DFT results

A C atom (in C7H15N2, which has no bond to the surface; bonded to N and 2 C; one of 2 alike) of reacted N,N'-dimethyl-2,4-pentanediimine (enamine) (turned into C7H15N2 (with H from the slab, with no bond to the surface)) on α-cristobalite SiO2(101) surface with 4.9 single silanol groups per nm² (adsorption density 0.61 nm⁻²) was studied in HSE06 ΔSCF on r²SCAN+rVV10 geometries (remark: not checked against measurements; other products may be lower), where its core-level C 1s binding-energy shift (relative to C bonded to N and 2 C in gaseous Hnacnac, 1.34, 1.38 and 1.50 Å from its heavy neighbours) equals 1.33 eV.
Within PBEsol ΔSCF on r²SCAN+rVV10 geometries, a C atom (bonded to 2 H, N and C; one of 2 alike) of intact adsorbed trimethyl(pyrrolidino)silane on clean Ru(0001) surface (adsorption density 0.99 nm⁻²) (remark: not checked against measurements) is found to have a core-level C 1s binding-energy shift (relative to C bonded to 2 H, N and C in gaseous SiMe3(NC4H8), after adding the adsorbate-free surface's work function) of -0.38 eV.
A C atom (bonded to 3 H and N; one of 4 alike) of intact adsorbed Zr(NEtMe)4 on hydroxyl-terminated α-Al2O3(0001) at a bridging OH coverage of 15.3 nm⁻² (adsorption density 0.73 nm⁻²) was studied in PBEsol ΔSCF on r²SCAN+rVV10 geometries (remark: not checked against measurements), where its C 1s core-level shift with respect to C bound to 3 H and N in gaseous Zr(NEtMe)4 equals -1.17 eV.
Within HSE06 ΔSCF on r²SCAN+rVV10 geometries, a C atom (in C2F3O2; bonded to 3 F and C) of reacted CF3COOH (split into C2F3O2 (on Hf) and H (on O)) on am-HfO2 with a surface OH concentration of 6.7 per nm² (adsorption density 0.84 nm⁻²) (remark: not checked against measurements; one small patch, and a learned potential made the glass; other products may be lower) is found to have a C 1s binding energy shift relative to C bonded to 3 F and C in gas-phase CF3COOH of -1.73 eV.
A C atom (bonded to 2 H and 2 C; one of 2 alike) of intact adsorbed BuNH2 on Mo(110), with half a layer of O in threefold hollows (2×1) (coverage 0.89 per nm²) was studied in PBEsol ΔSCF on r²SCAN+rVV10 geometries (remark: not checked against measurements; the hole is probably overscreened in this small cell), where its core-level C 1s binding-energy shift (relative to C bonded to 2 H and 2 C in gaseous BuNH2, 1.52 and 1.52 Å from its heavy neighbours, after adding the adsorbate-free surface's work function) equals -0.41 eV.